Computed values

GGA-PBE predicts that β-Sn3N4 (space group P63/m, #176) has a minimum optical phonon frequency ω_min at the Γ point (imaginary modes negative) of 53.76 1/cm.
GGA-PBEsol gives Sr2HfTiO6 (space group I4/m) a minimum optical phonon frequency ω_min at the Γ point (imaginary modes negative) of -28.21 1/cm.
MACE-MPA-0 (machine-learned potential) predicts that rhombohedral ordered In0.5Ga0.5P0.5As0.5 (space group R3m, #160) (-1.5% biaxial strain in the (0001) plane) has a minimum optical phonon frequency ω_min at the Γ point (imaginary modes negative) of 56.98 1/cm.
GGA-PBEsol gives orthorhombic WPtSi (space group Pnma, #62) a minimum optical phonon frequency ω_min at the Γ point (imaginary modes negative) of 69.43 1/cm.
GGA-PBE predicts that trigonal La2YScO6 (space group P3m1, #156) has a minimum optical phonon frequency ω_min at the Γ point (imaginary modes negative) of 52.34 1/cm, a mean high-frequency relative permittivity of 4.874, a directionally averaged long-wavelength refractive index of 2.208 and a double refraction (ne − no) of -0.039.
GGA-PBEsol gives a free-standing 2D crystal of MoSe2 (+1.2% uniaxial strain in its plane, at right angles to a shortest lattice vector) a minimum optical phonon frequency ω_min at the Γ point (imaginary modes negative) of 166.6 1/cm.
PET-OMat-S (machine-learned potential) gives tetragonal ScNbO4 (space group P-4m2, #115) a minimum optical phonon frequency ω_min at the Γ point (imaginary modes negative) of -130.4 1/cm.
Tersoff (force field) gives wurtzite GaAs (+3.6% uniaxial strain along [11-20]) a minimum optical phonon frequency ω_min at the Γ point (imaginary modes negative) of 97.65 1/cm.
MACE-MPA-0 (machine-learned potential) predicts that Sc2PbSnO6 (space group Pmn21) has a minimum optical phonon frequency ω_min at the Γ point (imaginary modes negative) of 64.12 1/cm.
PET-OMat-S+D3(BJ) (machine-learned potential) predicts that monoclinic ZrSSe (space group C2/m, #12) (+1.5% uniaxial strain along [010], other dimensions held) has a minimum optical phonon frequency ω_min at the Γ point (imaginary modes negative) of 67.11 1/cm.
GFN1-xTB (tight binding) predicts that monoclinic NbMo3S7Se (space group Pm, #6) (remark: doubtful: it relaxed to a cell whose proportions differ from the given one's by over 8%) has a minimum optical phonon frequency ω_min at the Γ point (imaginary modes negative) of 13.98 1/cm.
PET-OMat-S (machine-learned potential) gives MgPdZn2 (space group Fm-3m) a minimum optical phonon frequency ω_min at the Γ point (imaginary modes negative) of 120.2 1/cm.
GGA-PBE gives SrCeO3 (space group P3m1) (+1.6% biaxial strain in the (0001) plane) a minimum optical phonon frequency ω_min at the Γ point (imaginary modes negative) of 105.1 1/cm, a mean high-frequency relative permittivity of 5.815 and a directionally averaged long-wavelength refractive index of 2.411.
PET-OMat-S (machine-learned potential) predicts that trigonal ordered Ga0.5Al0.5Sb (space group P3m1, #156) has a minimum optical phonon frequency ω_min at the Γ point (imaginary modes negative) of 45.39 1/cm.
GFN1-xTB (tight binding) predicts that InP (-0.75% uniaxial strain along [110]) has a minimum optical phonon frequency ω_min at the Γ point (imaginary modes negative) of 333.6 1/cm.
GGA-PBE predicts that tetragonal Pb2HfSnO6 (space group P4/mmm, #123) has a minimum optical phonon frequency ω_min at the Γ point (imaginary modes negative) of -115.6 1/cm.